Computed values

- SrAl2Si2O8 (C2/c): r²SCAN+rVV10 net magnetization 0.0 μB/atom